HSE06 predicts that Re₃HS₄ (C2/m) has a computed bandgap of 1.96 eV. r2SCAN gives BaCaPd₄Sn₂ (P6̄m2) an EFG V_zz (Ba) of -16.2 ×10²¹ V/m², a Ba-site field-gradient asymmetry parameter of 0.00, a magnitude of the Ba quadrupole coupling constant of 92.5 MHz, a maximum barium nuclear quadrupole resonance (NQR) frequency of 46.2 MHz, an EFG V_zz (Ca) of -2.56 ×10²¹ V/m² and a Ca-site field-gradient asymmetry parameter of 0.00. r2SCAN+rVV10 gives RbGdP₂Se₆ (P2₁) a heat of formation of -0.95 eV/atom. r2SCAN gives Sc₂MgO (R3̄m) an unscreened intraband plasma energy of 3.09 eV, a smallest eigenvalue of the unscreened plasma frequency tensor of 2.66 eV, a Q_LSP (−ε′/ε″) at 633 nm of 0.00, a solar absorptance of an opaque sample of 43 %, a VLT (10 nm film) of 30 % and a ⟨ε_2^inter⟩ (800–2500 nm) of 33.